First-principles data

Bi3SbO4F4 (space group Cm) / LDA (remark: doubtful) / harmonic average of the effective mass of holes over crystal directions 2.688 m₀
Ra₂SrBr₆ (space group P6̄2m) / AM05 / harmonic average of the effective mass of holes over crystal directions 0.872 m₀
TlLaSTe (space group R3m) / PBEsol / harmonic average of the effective mass of holes over crystal directions 0.308 m₀ / VRH shear modulus G 17.80 GPa / Hill Young's modulus EH 45.59 GPa / C11 65.11 GPa / C12 22.36 GPa
Sn₃GeS₄ (space group Pm) / SOGGA / harmonic average of the effective mass of holes over crystal directions 0.401 m₀